First-principles data

r2SCAN run on amorphous In-Ga-O with In:Ga = 1:5, Ga atom (bonded to 4 O; to 5 O without the defect; 2.87 Å from the defect) at interstitial H (charge -1; as a hydroxyl; nearest metals Ga at 2.3 Å, Ga at 2.5 Å, Ga at 2.6 Å, Ga at 2.7 Å and Ga at 2.9 Å) (remark: such values missed their lab check; a learned potential made the glass; metals trap two of the electrons, and in HSE06 such forms are almost never as stable as charge +1; includes a lasting rearrangement of the glass; the sign means little, as η is near 1) finished: nuclear quadrupole coupling constant C_Q of ⁷¹Ga = 9.6 MHz, η (EFG) = 0.97
HSE06 on r2SCAN geometries run on amorphous In-Ga-O with In:Ga = 3:1, Ga atom (bonded to 6 O; 3.88 Å from the defect) at an O vacancy holding two H (charge 0; as two H on metals; the missing O was bonded to 4 In; nearest metals In at 2.2 Å, In at 2.2 Å, In at 2.2 Å, In at 2.4 Å and In at 3.7 Å) (remark: such values missed their lab check; a learned potential made the glass) finished: nuclear quadrupole coupling constant C_Q of ⁷¹Ga = 13.4 MHz
HSE06 on r2SCAN geometries run on amorphous Ga₂O₃ (a-Ga₂O₃), Ga atom (bonded to 4 O; 3.85 Å from the defect) at an O vacancy holding one H (charge +1; as H on metal; the missing O was bonded to 3 Ga; nearest metals Ga at 1.9 Å, Ga at 1.9 Å, Ga at 2.2 Å, Ga at 3.2 Å and Ga at 3.4 Å) (remark: such values missed their lab check; a learned potential made the glass; the sign means little, as η is near 1) finished: nuclear quadrupole coupling constant C_Q of ⁷¹Ga = -17.0 MHz
LAK on r2SCAN geometries run on In-Ga-Zn oxide (amorphous, 1:2:1 metal atomic ratio), Ga atom (bonded to 4 O; 3.67 Å from the defect) at an O vacancy holding one H (charge -1; as H on metal; the missing O was bonded to 1 In, 1 Ga and 1 Zn; nearest metals Ga at 1.6 Å, Zn at 1.7 Å, In at 2.5 Å, Zn at 3.2 Å and Ga at 3.2 Å) (remark: such values missed their lab check; a learned potential made the glass; metals trap two of the electrons, and in HSE06 such forms are almost never as stable as charge +1) finished: nuclear quadrupole coupling constant C_Q of ⁷¹Ga = -21.8 MHz
LAK on r2SCAN geometries run on amorphous In-Ga-O with In:Ga = 1:1, Ga atom (bonded to 4 O at 1.82 to 1.86 Å), defect-free, quenched sample 7 (remark: such values missed their lab check; a learned potential made the glass) finished: nuclear quadrupole coupling constant C_Q of ⁷¹Ga = -11.6 MHz
LAK on r2SCAN geometries run on In-Ga-Zn oxide (amorphous, 1:4:1 metal atomic ratio), Ga atom (bonded to 5 O; 2.38 Å from the defect) (the lower in coupling of 2 such) at interstitial H (charge +1; as a hydroxyl; nearest metals Ga at 2.4 Å, Ga at 2.4 Å, Zn at 2.4 Å, Ga at 2.8 Å and Zn at 3.1 Å) (remark: such values missed their lab check; a learned potential made the glass) finished: nuclear quadrupole coupling constant C_Q of ⁷¹Ga = -8.6 MHz
LAK on r2SCAN geometries run on In-Ga-Zn oxide (amorphous, 2:3:1 metal atomic ratio), Ga atom (bonded to 4 O; 1.84 Å from the defect) at an O vacancy with one H 5.5 Å away (charge +1; as H on metal; the missing O was bonded to 1 In and 2 Ga; the metals nearest to the vacant site are Ga at 1.8 Å, Ga at 2.1 Å, In at 2.3 Å, Ga at 2.8 Å and Ga at 3.3 Å) (remark: such values missed their lab check; a learned potential made the glass) finished: nuclear quadrupole coupling constant C_Q of ⁷¹Ga = 23.6 MHz
LAK on r2SCAN geometries run on amorphous Ga-Zn-O with Ga:Zn = 1:2, Ga atom (with a share of the trapped electrons; neighbours O at 1.89, 1.90 and 1.95 Å; nearest metal Zn at 2.34 Å; 1.94 Å from the defect) at an O vacancy (charge 0; the missing O was bonded to 2 Ga and 1 Zn; nearest metals Zn at 1.5 Å, Ga at 1.9 Å, Ga at 2.4 Å, Ga at 2.9 Å and Zn at 3.2 Å) (remark: such values missed their lab check; a learned potential made the glass; includes a lasting rearrangement of the glass) finished: nuclear quadrupole coupling constant C_Q of ⁷¹Ga = -30.0 MHz, η (EFG) = 0.14
r2SCAN run on amorphous Ga-Zn oxide (Ga:Zn = 2:1), Ga atom (bonded to 4 O; 3.19 Å from the defect) at interstitial H (charge -1; as H on metal; nearest metals Ga at 1.5 Å, Ga at 2.5 Å, Ga at 2.8 Å, Ga at 3.0 Å and Ga at 3.1 Å) (remark: such values missed their lab check; a learned potential made the glass; usually not the lowest form at this charge; the sign means little, as η is near 1) finished: nuclear quadrupole coupling constant C_Q of ⁷¹Ga = 11.8 MHz, η (EFG) = 0.93
r2SCAN run on amorphous Ga-Zn oxide (Ga:Zn = 1:5), Ga atom (bonded to 4 O; 3.76 Å from the defect) at an O vacancy (charge +2; the missing O was bonded to 1 Ga and 3 Zn; nearest metals Zn at 2.2 Å, Zn at 2.4 Å, Zn at 2.8 Å, Ga at 2.9 Å and Ga at 3.1 Å) (remark: such values missed their lab check; a learned potential made the glass; includes a lasting rearrangement of the glass) finished: nuclear quadrupole coupling constant C_Q of ⁷¹Ga = 18.6 MHz, η (EFG) = 0.88
LAK on r2SCAN geometries run on In-Ga-Zn oxide (amorphous, 1:3:2 metal atomic ratio), Ga atom (bonded to 4 O at 1.82 to 1.90 Å), defect-free, quenched sample 8 (remark: such values missed their lab check; a learned potential made the glass) finished: nuclear quadrupole coupling constant C_Q of ⁷¹Ga = -17.6 MHz
r2SCAN run on In-Ga-Zn oxide (amorphous, 4:1:1 metal atomic ratio), Ga atom (bonded to 4 O; 3.94 Å from the defect) at an O vacancy (charge +2; the missing O was bonded to 3 In; nearest metals In at 2.3 Å, In at 2.4 Å, In at 2.8 Å, In at 3.6 Å and In at 3.6 Å) (remark: such values missed their lab check; a learned potential made the glass; includes a lasting rearrangement of the glass) finished: nuclear quadrupole coupling constant C_Q of ⁷¹Ga = 16.7 MHz, η (EFG) = 0.67
r2SCAN run on In-Ga-Zn oxide (amorphous, 3:2:1 metal atomic ratio), Ga atom (neighbours O at 1.80, 1.81, 1.82 and 1.84 Å; nearest metal Zn at 3.01 Å; 3.75 Å from the defect) at an O vacancy (charge +2; the missing O was bonded to 1 In and 2 Ga; nearest metals In at 2.2 Å, Ga at 2.4 Å, Ga at 3.2 Å, In at 3.7 Å and Ga at 3.8 Å) (remark: such values missed their lab check; a learned potential made the glass) finished: nuclear quadrupole coupling constant C_Q of ⁷¹Ga = -10.4 MHz, η (EFG) = 0.75
LAK on r2SCAN geometries run on low-density a-InGaZnO₄ (ρ = 5.24 g/cm³), Ga atom (bonded to 4 O; to 5 O without the defect; 2.60 Å from the defect) at an O vacancy with one H 3.1 Å away (charge -1; as H on metal; the missing O was bonded to 1 In, 2 Ga and 1 Zn; the metals nearest to the vacant site are Zn at 1.6 Å, In at 2.0 Å, Ga at 2.3 Å, In at 3.2 Å and Ga at 3.4 Å) (remark: such values missed their lab check; a learned potential made the glass; it may ionize in a larger cell; metals trap two of the electrons, and in HSE06 such forms are almost never as stable as charge +1; the sign means little, as η is near 1) finished: nuclear quadrupole coupling constant C_Q of ⁷¹Ga = -20.7 MHz
r2SCAN run on amorphous In-Ga-Zn oxide (In:Ga:Zn = 1:1:4), Ga atom (bonded to 4 O; 2.65 Å from the defect) at interstitial H (charge -1; as H on metal; nearest metals Zn at 1.6 Å, Ga at 2.2 Å, Ga at 2.6 Å, Ga at 3.0 Å and Zn at 3.1 Å) (remark: such values missed their lab check; a learned potential made the glass; usually not the lowest form at this charge; includes a lasting rearrangement of the glass) finished: nuclear quadrupole coupling constant C_Q of ⁷¹Ga = -27.0 MHz, η (EFG) = 0.20
r2SCAN with semicore states run on amorphous In-Ga-O with In:Ga = 1:2, Ga atom (bonded to 5 O at 1.88 to 2.16 Å), defect-free, quenched sample 5 (remark: such values missed their lab check; a learned potential made the glass) finished: nuclear quadrupole coupling constant C_Q of ⁷¹Ga = 23.7 MHz